HfTi [Cmcm] by r2SCAN meta-GGA => width of the photon-energy range with hyperbolic dispersion 0.00 eV, avg. Im ε<sub>inter</sub> for λ from 800 to 2500 nm 39
Mn2Cu3Ge [P63/mmc] by r2SCAN meta-GGA => stiffness matrix element C<sub>11</sub> 211 GPa, stiffness matrix element C<sub>12</sub> 78.9 GPa, stiffness matrix element C<sub>13</sub> 70.3 GPa, stiffness matrix element C<sub>33</sub> 238 GPa, stiffness matrix element C<sub>44</sub> 62.3 GPa
GaAlN<sub>2</sub> [Pmc2<sub>1</sub>] by r2SCAN meta-GGA => B<sub>0</sub> 204 GPa
Y<sub>7</sub>Sc [Fm-3m] by r2SCAN meta-GGA => electron population outside the atomic regions per formula unit 0.64
Mg<sub>3</sub>Au<sub>2</sub>Zn<sub>2</sub> [Cmmm] by r2SCAN meta-GGA => avg. Bader vol. (Mg) 6.1 Å^3, avg. Bader vol. (Au) 30.7 Å^3, avg. Bader vol. (Zn) 20.1 Å^3
WMnRh<sub>2</sub> [P4/mmm] by r2SCAN meta-GGA => ρλ along the worst axis 10.6 ×10⁻¹⁶ Ω m², current spin polarisation P -59 %
La2MgNi3Sb4 [P-4m2] by r2SCAN meta-GGA => partial DOS of La 5d states at E<sub>F</sub> per eV and La atom 0.26, partial DOS of La 4f states at E<sub>F</sub> per eV and La atom 0.10, partial DOS of Ni 3d states at E<sub>F</sub> per eV and Ni atom 0.49, partial DOS of Sb 5s states at E<sub>F</sub> per eV and Sb atom 0.036, partial DOS of Sb 5p states at E<sub>F</sub> per eV and Sb atom 0.24
BaCa<sub>2</sub>Mg [I4/mmm] by r2SCAN meta-GGA => ΔH<sub>f</sub> -0.01 eV/atom